DFT results

compound	space group	case	functional	remark	result
BeCu	Pm-3m	(110) surface, 3.8 Å film	HSE06	-	work function 4.7 eV
Cs6KNaS4	I-42m	-	BEEF-vdW	-	formation energy per atom -1.0 eV/atom
W₄PtCuAl₁₀	I4/mmm, No. 139	-	HSE06	-	DOS within ~0.4 eV of EF 0.228 states/eV per atom; Voigt–Reuss–Hill shear modulus 102.7 GPa; Young's modulus (Voigt–Reuss–Hill average) 256.8 GPa; elastic stiffness constant C11 352.6 GPa; elastic stiffness constant C12 93.48 GPa; elastic stiffness constant C13 81.45 GPa
AgIrTe₂	R3̄m, No. 166	-	GGA-PBEsol	-	cell volume per atom 27 Å³ per atom
LaFeSi₂	Cmcm, No. 63	(100) face, 4.1 Å film	r²SCAN	-	mean nearest-neighbor separation 2.291 Å; z_max − z_min of the slab's atomic positions 2.326 Å; closest atom–atom distance 2.246 Å
TaSnSSe₃	P3m1, No. 156	-	r²SCAN+rVV10	-	DOS within ~0.4 eV of EF 0.315 states/eV per atom
Cs3YF6	P-1	Cl substituting for F (site 1 of 3), 1 in 18	r²SCAN	doubtful: it includes the strain energy of another functional's geometry	substitutional energy 1.8 eV
Ca₄Mg	I4/m, No. 87	(110) face, 20.3 Å film	r²SCAN	-	surface energy σ 0.5 J/m2